First-principles data

Q: What does DFT (r2SCAN) give for amorphous TaCu alloy (atomic ratio Ta:Cu = 62:38) (remark: a learned potential made the glass; some cells are partly ordered; this method failed its lab check)?
A: The total thermal conductivity (600 K) is 10.1 W/(m K).